DFT results

Task: estimate the r2SCAN result for Ag₂B₂TeSe₃ in C2 (remark: doubtful: the cell and its end members may not have kept one structure).
Answer: energy of mixing from AgBSe2 and AgBTe2 in the I-42d structure 7.090 meV/atom

Q: What does HSE06 give for AgBTeSe in I2₁2₁2₁ (remark: doubtful: the cell and its end members may not have kept one structure)?
A: The energy of mixing from AgBSe2 and AgBTe2 in the I-42d structure is 7.713 meV/atom.